Simulation summary

NH3 adsorbed on AlN(0001), with NH2 on three in four of the top Al atoms and NH3 on the rest, associative (non-dissociative) adsorption at 1.00 nm⁻² / r2SCAN+rVV10 in VASP (remark: not checked against measurements; the slab has an unscreened polarization field) / adsorption energy (negative if bound): -0.26 eV
H2O adsorbed on hydroxylated wurtzite ZnO(0001), with 5.6 bridging OH per nm², coverage 0.92 per nm², intact / r2SCAN+rVV10 (remark: not checked against measurements; the slab has an unscreened polarization field; a bond of the surface opens) / adsorption energy (negative if bound): -1.16 eV
SnMe4 adsorbed on α-cristobalite SiO2(101) with 4.9 single silanols per nm², associative (non-dissociative) adsorption at 0.61 nm⁻² / r2SCAN+rVV10 (remark: this method missed its lab check) / adsorption energy (negative if bound): -0.50 eV
SiMe3(NMe2) adsorbed on Si(111), with one Cl on each top Si atom, associative (non-dissociative) adsorption at 0.87 nm⁻² / HSE06-D3//r2SCAN+rVV10 (remark: not checked against measurements) / adsorption energy (negative if bound): -0.49 eV
SiMeCl3 adsorbed on amorphous HfO2 with 6.7 OH per nm², associative (non-dissociative) adsorption at 0.84 nm⁻² / RPBE-D3//r2SCAN+rVV10 (remark: not checked against measurements; one small patch, and a learned potential made the glass; at best metastable, as a reacted form is lower in r2SCAN+rVV10; a bond of the surface opens) / adsorption energy (negative if bound): -0.80 eV
adsorbed HCl on β-Si3N4(0001) terminated with 6.0 F plus 6.0 NH per nm², associative (non-dissociative) adsorption at 0.67 nm⁻² / CCSD(T)-corrected RPA+rSE//r2SCAN+rVV10 (remark: not checked against measurements) / adsorption energy (negative if bound): -0.23 eV
AlCl3 on InP(100)(2×2) terminated by P dimers carrying one H per dimer, associative (non-dissociative) adsorption at 0.72 nm⁻² / HSE06-D3//r2SCAN+rVV10 (remark: not checked against measurements; counts from the monomer, though the vapour can be largely dimers) / adsorption energy (negative if bound): -2.08 eV
NH3 adsorbed on Rh(111) with an Cl precoverage of 4.0 nm⁻², surface cell area 1.01 nm² / optB88-vdW//rev-vdW-DF2 (remark: the same calculation in rev-vdW-DF2 missed its lab check on clean surfaces) / adsorption energy E_ads (negative = bound): -1.18 eV / adsorption energy difference from the bare surface (positive if weaker): -0.05 eV
pyridine adsorbed on bare β-Mo2N(001), coverage 0.69 per nm², intact / vdW-DF2 (remark: the same calculation in r2SCAN+rVV10 missed its lab check; the surface is metastable, as it has a lower form) / adsorption energy (negative if bound): -1.47 eV
HNMe2 adsorbed on diamond(100)-(2×1), with one H on each dimer atom, associative (non-dissociative) adsorption at 0.99 nm⁻² / r2SCAN+rVV10 (remark: not checked against measurements) / adsorption energy (negative if bound): -0.30 eV
atomic O adsorbed on 4H-SiC(0001), with one OH on each top Si atom, coverage 1.02 per nm² / rev-vdW-DF2//r2SCAN+rVV10 (remark: not checked against measurements; an idealized termination; at best metastable, as a reacted form is lower in r2SCAN+rVV10) / adsorption energy (negative if bound): -0.91 eV / adsorption energy E_ads, with ½ E(O2) as the adsorbate reference: 2.17 eV
WF6/a-Si2N2O (surface groups per nm²: 1.7 NH2, 3.4 OH, 3.4 NH), associative (non-dissociative) adsorption at 0.85 nm⁻² / rev-vdW-DF2//r2SCAN+rVV10 (remark: not checked against measurements; one small patch, and a learned potential made the glass; the surface is metastable, as it has a lower form; a bond of the surface opens) / adsorption energy (negative if bound): -1.04 eV
SF4 adsorbed on bare Cu(111), coverage 1.14 per nm², intact / rev-vdW-DF2 (remark: the same calculation in r2SCAN+rVV10 missed its lab check) / adsorption energy (negative if bound): -0.23 eV
adsorbed HI on bare Ru(0001), associative (non-dissociative) adsorption at 0.99 nm⁻² / vdW-DF2 (remark: the same calculation in r2SCAN+rVV10 missed its lab check; at best metastable, as a reacted form is lower in r2SCAN+rVV10) / adsorption energy (negative if bound): -0.42 eV
CO adsorbed on a bare GaAs(110) slab, associative (non-dissociative) adsorption at 0.74 nm⁻² / r2SCAN+rVV10 (remark: this method missed its lab check) / adsorption energy (negative if bound): -0.49 eV
MgCp2 adsorbed on bare W(110), associative (non-dissociative) adsorption at 0.88 nm⁻² / r2SCAN+rVV10 (remark: this method missed its lab check; partly dissociated, with a bond stretched by over 18%) / adsorption energy (negative if bound): -3.01 eV
Ti(N(CH3)2)4 adsorbed on Si-terminated C49-TiSi2(021) (axes a < c < b) / r2SCAN+rVV10//rev-vdW-DF2 (remark: the same calculation in rev-vdW-DF2 missed its lab check) / adsorption energy E_ads (negative = bound): -2.06 eV / E_f (vs. Ti(s), CH4(g), NH3(g), H2(g)): 4.62 eV
atomic Cl adsorbed on Co/Si-terminated CoSi(100) precovered with 20.5 Co per nm², surface cell area 1.17 nm² / rev-vdW-DF2 (remark: this method missed its lab check on clean surfaces) / adsorption energy E_ads (negative = bound): -3.95 eV / adsorption energy difference from the bare surface (positive if weaker): -0.49 eV
Ru(EtCp)2 adsorbed on a free monolayer of WSe2, coverage 0.66 per nm², intact / ωB97M-V//r2SCAN+rVV10 (remark: not checked against measurements) / adsorption energy (negative if bound): -0.84 eV
H2O* on rutile TiO2(110) fluorinated with 5.2 on-top and 5.2 bridging F per nm², associative (non-dissociative) adsorption at 0.87 nm⁻² / r2SCAN+rVV10 (remark: not checked against measurements; depends on the slab's thickness; the surface is metastable, as it has a lower form) / adsorption energy (negative if bound): -0.57 eV
CH3CN(ads) on Ir(111) / RPBE//rev-vdW-DF2 (remark: the same calculation in rev-vdW-DF2 missed its lab check) / adsorption energy E_ads (negative = bound): -0.39 eV / formation energy relative to CH4(g), NH3(g) and H2(g): 3.10 eV
clean monoclinic ZrO2(-111) substrate after SF6 adsorption, associative (non-dissociative) adsorption at 0.75 nm⁻² / r2SCAN+rVV10 (remark: not checked against measurements) / adsorption energy (negative if bound): -0.44 eV
CH3C(CH2)CH3 on the Si-terminated (10-12) surface of TaSi2 / r2SCAN+rVV10//rev-vdW-DF2 (remark: the same calculation in rev-vdW-DF2 missed its lab check) / adsorption energy E_ads (negative = bound): -1.12 eV / E_f (vs. CH4(g), H2(g)): 2.58 eV
atomic O adsorbed on fluorinated MgO(111), with 13.1 bridging F per nm², coverage 1.09 per nm² / r2SCAN+rVV10 (remark: not checked against measurements; a bond of the surface opens) / adsorption energy (negative if bound): -0.52 eV / adsorption energy E_ads, with ½ E(O2) as the adsorbate reference: 2.31 eV